Calculations on the gas-phase dissociative ionization e⁻ + BCl2(OEt) → BCl2 + OEt⁺ (rearranged) + 2 e⁻ with ωB97M-V//ωB97X-D3(BJ) (remark: not checked against measurements) yield a 0 K thermochemical limit for the reaction of 12.13 eV.
Calculations on a cobalt substitutional on hafnium in monoclinic HfO2 [No. 14] (M_tot = 2 μ_B at q = +1, M_tot = 3 μ_B at q = 0, metastable state at q = 0) with HISS + one-dimensional multiphonon theory with HSE06 coupling (remark: the same atoms are lower as another defect; the spin is unsure; a lower electronic state was found; the host also self-traps holes; such values missed their lab check badly, and real capture can be far faster) yield a direct MPE hole capture cross section at room temperature (initial charge 0) of 9.8e-16 cm².
Calculations on the surface reaction TiHNF_ads → TiHN_ads + F_ads on TiN(100), N/Ti termination with r2SCAN+rVV10//rev-vdW-DF2 (remark: the same calculation in rev-vdW-DF2 missed its lab check) yield a forward activation barrier from the adsorbed reactant of 2.03 eV.
Calculations on an O atom (bonded to 3 Ga; 1.89 Å from the defect) at an O vacancy (charge 0; the missing O was bonded to 3 Ga; nearest metals Ga at 1.3 Å, Ga at 1.8 Å, Ga at 1.9 Å, Ga at 3.2 Å and Ga at 3.4 Å) in amorphous Ga2O3 (a-Ga2O3) with HSE06 on r2SCAN geometries (remark: such values missed their lab check; a learned potential made the glass; includes a lasting rearrangement of the glass) yield a NQCC C_Q for ¹⁷O of 4.69 MHz.
Calculations on bond cleavage in isolated NiCl2(NH3)⁻ giving NiCl2⁻ + NH3 with ωB97M-V//ωB97X-D3(BJ) (remark: not checked against measurements) yield a dissociation energy (T = 0 K) of 0.16 eV.
With B2GP-PLYP-D3(BJ)//ωB97X-D3(BJ), we obtain for the gas-phase dissociative electron attachment e⁻ + nOctSH → CH2CH2CH2CH2CH2CH2SH⁻ (rearranged) + C2H5 (parent molecule: 1-octanethiol) (remark: not checked against measurements) a 0 K thermochemical limit for the reaction of 1.11 eV.
Calculations on H3PO4-promoted Si–N hydrolysis of the silicon nitride model cluster Si(NH2)3-NH2 in water (with 3 extra explicit water molecules and 1 M etchant, via an associative route) with LC-ωPBE-D3(BJ)/SMD//B3LYP-D4 (remark: this method missed its lab check; the change with temperature is unreliable; ωB97M-V's Si-N barriers are far below those from measured etch rates) yield a log10 of the pseudo-first-order Eyring rate constant per bond in s⁻¹ at 80 °C and 1 mol/L etchant of 7.2 and a log10 of the pseudo-first-order Eyring rate constant per bond in s⁻¹ at 160 °C and 1 mol/L etchant of 8.0.
With r2SCAN ΔSCF on r2SCAN+rVV10 geometries, we obtain for a C atom (bonded to 3 H and C) of intact adsorbed EtSH on clean W(110) (adsorbate coverage of 0.88 per nm²) (remark: not checked against measurements; at best metastable, as a reacted form is lower) an initial-state part of the C 1s shift (relative to C bonded to 3 H and C in gaseous EtSH, after adding the adsorbate-free surface's work function) of 1.25 eV.
With B3LYP-D4/C-PCM, we obtain for the second transition state in the aqueous cleavage of the Si-H bond of Si(SiH3)2(OH)-H (a cluster model of silicon) by F⁻ (3 further explicit waters, etchant at 1 mol/L, associative path; at this point: Si-H breaks and 2 H transfers) a Si(central)–H(leaving) bond length of 2.108 Å and an imaginary frequency magnitude of 887 cm-1.
With DFT-HSE06, we obtain for tetragonal (P42/nmc) ZrO2 with Ga on 12.5% of the cation sites and Nb on 12.5% of the cation sites (stress-free, one quasi-random Zr24Ga4Nb4O64 cell) (remark: not checked against measurements; the tetragonal cell is distorted, and is tetragonal only on average; the cell is held, and may deform if free) an ε∞ (mean) of 4.69.
With DFT-HSE06, we obtain for a substitutional platinum impurity neighboring a substitutional arsenic impurity in diamond cubic Si [No. 227] (charge -1, spin 1, about C3v symmetry, nucleus: Si with 4 Si at 2.36 Å, 7.69 Å from the atom with the most spin, mean of 6 alike) (remark: the ground state is unsure; sensitive to the k-mesh; rough, as it's sensitive to the k-mesh; the isotropic part lacks core polarization) a ²⁹Si a_iso of -4.27 MHz and an axial spin-dipolar term b of the ²⁹Si A-tensor (A∥ = a_iso + 2b) of -0.80 MHz.
With r2SCAN with HSE06 band edges, we obtain for an indium substitutional on zirconium in monoclinic ZrO2 (chemical potentials referenced to the elemental phases) (remark: not checked against measurements) a defect formation enthalpy with the Fermi energy at midgap of 6.38 eV and a stable charge state q at midgap EF of -1 e.
Calculations on the reaction O-[C3H9Si]* + CoCp2 → O-Co(C5H5)* + [C3H9Si]C5H5 (CoCp2 = bis(cyclopentadienyl)cobalt) at a full inhibitor layer of (dimethylamino)trimethylsilane (bound by SiMe3(NMe2) + H* → SiC3H9* + C2H7N; 0.7 per nm²) on methylated amorphous SiO2 (a model of SiOCH), with 2.8 Si-CH3 and 1.4 OH per nm² (1.45 nm² cell, gas at 10 Pa) with transition-state theory on r2SCAN+rVV10 (remark: not checked against measurements; a higher saddle may lie on the way; from a constrained structure, not a true saddle; one patch of a glass that a learned potential made; the slab may have a lower form; with estimated vibrations) yield a log₁₀ of the Arrhenius prefactor for the surface reaction starting from the adsorbed state, in s⁻¹, at 250 °C of 12.1 and a log10 of the forward rate constant from the adsorbed state (s⁻¹) at 250 °C of -15.4.
Calculations on gaseous Nb(SiH3)F3 (name: trifluoro(silyl)niobium) with ωB97M-V//ωB97X-D3(BJ) (remark: not checked against measurements) yield an AEA of 1.79 eV.
Calculations on the gas-phase EI fragmentation TaO2H + e⁻ → [TaO2]⁺ + H + 2e⁻ with ωB97M-V//ωB97X-D3(BJ) (remark: not checked against measurements) yield a 0 K thermochemical limit for the reaction of 11.69 eV.
Calculations on the breaking of the silicon-silicon bond in SiH2(OH)-SiH2OH (a molecular model of silicon) by the HF2⁻ ion in water (3 extra explicit H2O, [etchant] = 1 M, associative alternative to the lowest pathway found) with DLPNO-CCSD(T)/CBS//B3LYP-D4 plus ωB97M-V/SMD solvation (remark: this method missed its lab check) yield a Gibbs energy of activation at 25 °C taken as the largest increase from the reactants or any preceding minimum of 80.7 kJ/mol.
With PBEsol on HSE06 geometries, we obtain for a chromium substitutional on silicon in beta-Si3N4 (charge 0, spin 1, about Cs symmetry, nucleus: Si with 4 N at 1.73 to 1.74 Å, 2.98 Å from the atom with the most spin) (remark: the isotropic part lacks core polarization) a ²⁹Si a_iso of -12.8 MHz and an axial spin-dipolar term b of the ²⁹Si A-tensor (A∥ = a_iso + 2b) of -0.99 MHz.
Calculations on SiH3OC(CH3)(CHC(CH3)(O))* → SiH3* + acac* on Cu(111) (acac: acetylacetonate) with rev-vdW-DF2 (remark: this method missed its lab check; a lower, chelated state may have been missed; it probably has a faster way to split) yield a forward activation barrier from the adsorbed reactant of 0.52 eV.
Calculations on the gas-phase reaction [Li(OH)]2 → 2 Li(OH) with a collision-limit estimate on r2SCAN-D4//PBE0-D3(BJ) (remark: not checked against measurements) yield an upper limit of log10 k∞ (k∞ in s⁻¹) at 200 °C of -11.1, an upper limit of log10 k∞ (k∞ in s⁻¹) at 300 °C of -6.2 and an upper limit of log10 k∞ (k∞ in s⁻¹) at 400 °C of -2.8.
With PBEsol ΔSCF on r2SCAN+rVV10 geometries, we obtain for a Si atom (in C2H6Si; bonded to 2 C, and to 2 Ir of the surface) of the adsorbed product of the step SiMe3* → SiMe2* + Me* (earlier: SiMe3(NMe2) dissociates at its bond to NMe2) on clean Ir(111) (adsorbate coverage of 0.98 per nm²) (remark: not checked against measurements; the product may have lower forms) a core-level Si 2p3/2 binding-energy shift (relative to Si bonded to N and 3 C in gaseous SiMe3(NMe2), after adding the adsorbate-free surface's work function) of -0.92 eV.
With r2SCAN+rVV10, we obtain for one CO molecule in amorphous hydrogenated carbon (a-C:H) containing 36 at.% hydrogen (C96H54 model) (remark: not checked against measurements; the glass is a bond-switching model; for the intact gas, which may also react with the glass) an energy of solution at the energetically preferred site (w.r.t. the free gas, negative means bound, median of 5 model cells) of -0.33 eV and a solution energy E_sol including ZPE at the lowest-energy site (vs. the free gas, negative = bound, median of 5 cells) of -0.31 eV.
With rev-vdW-DF2, we obtain for the surface reaction Hf(NH)Cl_ads → Hf(NH)_ads + Cl_ads on HfN(100), Hf/N termination (remark: this method puts whole depositions too far uphill; the program warned about an electronic state) a ΔE of reaction with adsorbates at infinite separation of 0.85 eV.
With DFT-r2SCAN, we obtain for a Ga atom (with a share of the trapped electrons; neighbours O at 1.87, 1.90 and 1.92 Å; nearest metal Ga at 2.47 Å; 3.35 Å from the defect) at interstitial H (charge -1; as a hydroxyl; nearest metals Ga at 2.4 Å, Ga at 2.4 Å, Zn at 2.9 Å, Ga at 2.9 Å and Ga at 3.3 Å) in amorphous Ga-Zn-O with Ga:Zn = 5:1 (remark: such values missed their lab check; a learned potential made the glass; metals trap two of the electrons, and in HSE06 such forms are almost never as stable as charge +1) a ⁷¹Ga C_Q of 27.5 MHz and an asymmetry parameter of the nuclear quadrupole interaction of 0.36.
With DFT-HSE06, we obtain for a near-interface Si dangling bond (two Si neighbors and one O neighbor) in the HfO2/nitrided SiO2 gate stack on Si(001) (0.4 Å beneath the top (001) surface of Si in contact with SiO2, interface 1) (remark: one site in one model) a total spin moment in charge state -1 of 0.00 μB, a shortest bond length of the Si atom, to O, charge state -1 of 1.717 Å and an IAO partial charge on Si (charge state -1) of 0.24 e.